Computed values

When BeHg3S2Se2 (Fmm2, #42) (+2% biaxial strain in the (001) plane, other dimensions held) is calculated with GGA-PBEsol (remark: doubtful: the gap is so narrow that the bands may be crossed or inverted), the computed smallest direct gap is 0.124 eV.

When YIn2ScO6 (P1) is calculated with HSE06, the computed smallest direct gap is 4.186 eV.

We ran r²SCAN on Na3Ag3Sb2 (R-3m) (+2% uniaxial strain along [0001]) and found that its computed smallest direct gap is 0.878 eV.

We ran vdW-DF3-opt1 on KNa4CuO2Se (P4/mmm, #123) and found that its computed smallest direct gap is 1.682 eV.